Simulation summary

According to DFT (r2SCAN), Ti2FeRh2CuAl2 [P-4m2] has an EFG V_zz (Cu) of -0.10 ×10²¹ V/m², a Cu quadrupolar asymmetry parameter η_Q of 0.00, a magnitude of e²qQ/h at the Cu site of 0.548 MHz, a position of the highest-frequency peak in the copper NQR spectrum of 0.274 MHz, an EFG V_zz (Al) of -0.47 ×10²¹ V/m² and an Al quadrupolar asymmetry parameter η_Q of 0.99.